Computed values

## amorphous HfO2 with 6.7 F per nm², tricarbonyl(trimethylenemethane)ruthenium adsorbed on a full inhibitor layer of butanethiol (bound by BuSH + F* → C4H9S* + HF; 4.2 per nm²), less one molecule per cell,, 1.19 nm² cell
r2SCAN+rVV10 results
remark: one patch of a glass that a learned potential made; the slab has a lower form
shortest oxygen–hafnium distance, from the molecule to the surface: 3.16 angstrom
vertical distance of the precursor's Ru above the undisturbed layer's highest heavy atom: -0.8 angstrom
net Bader charge of the adsorbed molecule: -0.01 e

## bare Ru(10-10), tetrakis(dimethylamido)hafnium adsorbed on a full inhibitor layer of (dimethylamino)trimethylsilane (bound by SiMe3(NMe2) → SiC5H14N* + ½ H2; 2.2 per nm²), less one molecule per cell,, 0.92 nm² cell
transition-state theory on rev-vdW-DF2//r2SCAN+rVV10 results
remark: not checked against measurements; crowded by its periodic images; its electronic state is in doubt; r2SCAN+rVV10's magnetism here may be an artefact; with estimated vibrations
activation energy of non-dissociative desorption at 250 °C (Arrhenius): 1.00 eV
log10 of the first-order rate constant for molecular desorption in s⁻¹ at 150 °C: 7.2
log10 of the first-order rate constant for molecular desorption in s⁻¹ at 250 °C: 9.5
log10 of the first-order rate constant for molecular desorption in s⁻¹ at 350 °C: 11.0

## TiN(111) + 1 ML O (next-layer N sites) + 1/3 ML H (on O), reaction O-H* + Hf(MeCp)2Me2 → O-Hf(MeCp)2Me* + CH4 (Hf(MeCp)2Me2 = dimethylbis(methylcyclopentadienyl)hafnium), 1.62 nm² cell
r2SCAN+rVV10 results
remark: this method missed its lab check on barriers; a higher saddle may lie on the way
activation energy from the adsorbed state: 0.73 eV
ETS relative to the separated reactants: -0.36 eV

## amorphous SiO2 with 4.1 F per nm², reaction Ru(PhEt)(Et-chd) → Ru(PhEt)* + Et-chd (Ru(PhEt)(Et-chd) = (1-ethyl-1,4-cyclohexadiene)(ethylbenzene)ruthenium), 1.45 nm² cell
rev-vdW-DF2//r2SCAN+rVV10 results
remark: r2SCAN+rVV10 missed its lab check on barriers; a higher saddle may lie on the way; a lower path may exist; a structure isn't fully relaxed; an unconfirmed saddle; crowded by its periodic images; one patch of a glass that a learned potential made; the slab has a lower form
activation energy from the adsorbed state: 2.02 eV

## clean (110) facet of W, reaction [C3H5O]* + Hf(NMe2)4 → NMe2* + [C3H5O]Hf(NMe2)3 (Hf(NMe2)4 = tetrakis(dimethylamido)hafnium) at a full inhibitor layer of acetone (bound by acetone → C3H5O* + ½ H2; 4.7 per nm²), 1.48 nm² cell, gas at 10 Pa
transition-state theory on r2SCAN+rVV10 results
remark: not checked against measurements; with estimated vibrations
Arrhenius activation energy for reaction from the adsorbed state (250 °C): 1.72 eV
log10(ν / s⁻¹) of the reaction out of the adsorbed state at 250 °C: 8.5
base-10 logarithm of the unimolecular rate constant from the adsorbed state in s⁻¹ at 250 °C: -8.1
log10 of the rate constant of the reverse reaction in s⁻¹ at 250 °C: 0.0
Ea,des of the gaseous product at 250 °C (Arrhenius): 1.03 eV
log10(A_des / s⁻¹) for the gaseous product at 250 °C: 22.9

## native oxide of Co metal (wurtzite CoO(0001) model, 5.7 bridging OH groups per nm²), tricarbonyl(trimethylenemethane)ruthenium adsorbed on a full inhibitor layer of butylphosphonic acid (bound by BuPO3H2 → PC4H10O3* + H*; 2.8 per nm²), 1.40 nm² cell
optB88-vdW//r2SCAN+rVV10 results
remark: not checked against measurements; this method nearly closes the oxide's gap
molecular adsorption energy (negative if bound): -0.86 eV

## clean (111) facet of Cu, reaction C4H3S* + H2O → thiophene + OH* at a full inhibitor layer of thiophene (bound by thiophene → C4H3S* + ½ H2; 4.7 per nm²), 1.48 nm² cell
r2SCAN+rVV10 results
remark: the reference surface relaxed to a lower form; the surface rearranged as it relaxed
dTS(H–C) of the bond formed in the reaction: 1.36 angstrom
O–H separation at the saddle point for the bond that breaks: 1.19 angstrom
C-Cu interatomic distance at the TS geometry (shorter of two bonds broken in the reaction): 2.22 angstrom
longer of the two scissile C–Cu bond lengths in the TS geometry: 3.18 angstrom
S–Cu separation at the saddle point for the bond that breaks: 2.42 angstrom
lower bound on the imaginary frequency along the reaction coordinate at the transition state: 846 cm^-1